DFT results

a single In adatom on Cu(100) by transition-state theory on RPBE with r2SCAN+rVV10's prefactor (remark: the same calculation in r2SCAN+rVV10 missed its lab check on barriers; the prefactor is assumed, and may be tenfold off) -> atomic exchange rate per path, adatom with surface atom, at 25 °C 0.19 s⁻¹, atomic exchange rate per path, adatom with surface atom, at 100 °C 78 s⁻¹, atomic exchange rate per path, adatom with surface atom, at 250 °C 77000 s⁻¹, atomic exchange rate per path, adatom with surface atom, at 400 °C 3.5e+06 s⁻¹
Sb/Rh(110) (single adatom) by transition-state theory on RPBE with PBEsol's prefactor (remark: the same calculation in r2SCAN+rVV10 missed its lab check on barriers; the prefactor is assumed, and may be tenfold off) -> atomic exchange rate per path, adatom with surface atom, at 25 °C 4.1e-05 s⁻¹, atomic exchange rate per path, adatom with surface atom, at 100 °C 0.090 s⁻¹, atomic exchange rate per path, adatom with surface atom, at 250 °C 570 s⁻¹, atomic exchange rate per path, adatom with surface atom, at 400 °C 74000 s⁻¹
Cr/Al(100) (single adatom) by transition-state theory on RPBE with r2SCAN+rVV10's prefactor (remark: the same calculation in r2SCAN+rVV10 missed its lab check on barriers; the prefactor is assumed, and may be tenfold off) -> atomic exchange rate per path, adatom with surface atom, at 25 °C 2e+09 s⁻¹, atomic exchange rate per path, adatom with surface atom, at 100 °C 9.5e+09 s⁻¹, atomic exchange rate per path, adatom with surface atom, at 250 °C 5.5e+10 s⁻¹, atomic exchange rate per path, adatom with surface atom, at 400 °C 1.5e+11 s⁻¹
single adsorbed Mo atom on Mo(110) surface-alloyed with Ir to 25% of the top layer by transition-state theory on PBEsol with r2SCAN+rVV10's prefactor (remark: not checked against measurements; the added element's arrangement is assumed; the prefactor is assumed, and may be tenfold off) -> atomic exchange rate per path, adatom with surface atom, at 25 °C 2.7e-16 s⁻¹, atomic exchange rate per path, adatom with surface atom, at 100 °C 1.2e-10 s⁻¹, atomic exchange rate per path, adatom with surface atom, at 250 °C 0.00032 s⁻¹, atomic exchange rate per path, adatom with surface atom, at 400 °C 1.2 s⁻¹
Ru monomer on Ta(110) with a quarter of the first-layer atoms replaced by Mn by transition-state theory on r2SCAN+rVV10 with PBEsol's prefactor (remark: not checked against measurements; a lower route may have been missed; the program warned about an electronic state; the clean slab's structure differs between functionals; the added element's arrangement is assumed; the prefactor is assumed, and may be tenfold off) -> atomic exchange rate per path, adatom with surface atom, at 25 °C 7.7e-05 s⁻¹, atomic exchange rate per path, adatom with surface atom, at 100 °C 0.17 s⁻¹, atomic exchange rate per path, adatom with surface atom, at 250 °C 1100 s⁻¹, atomic exchange rate per path, adatom with surface atom, at 400 °C 140000 s⁻¹
Cr/Au(100) (single adatom) by transition-state theory on RPBE with r2SCAN+rVV10's prefactor (remark: the same calculation in r2SCAN+rVV10 missed its lab check on barriers; the prefactor is assumed, and may be tenfold off) -> atomic exchange rate per path, adatom with surface atom, at 25 °C 1.1e+10 s⁻¹, atomic exchange rate per path, adatom with surface atom, at 100 °C 3.7e+10 s⁻¹, atomic exchange rate per path, adatom with surface atom, at 250 °C 1.4e+11 s⁻¹
Co/Ag(110) (single adatom) by transition-state theory on r2SCAN+rVV10 (remark: this method missed its lab check on barriers; the adatom is metastable, as it's lower once it enters or rearranges the surface; the prefactor is assumed, and may be tenfold off) -> atomic exchange rate per path, adatom with surface atom, at 25 °C 4.3e+07 s⁻¹, atomic exchange rate per path, adatom with surface atom, at 100 °C 3.9e+08 s⁻¹, atomic exchange rate per path, adatom with surface atom, at 250 °C 4.8e+09 s⁻¹, atomic exchange rate per path, adatom with surface atom, at 400 °C 1.9e+10 s⁻¹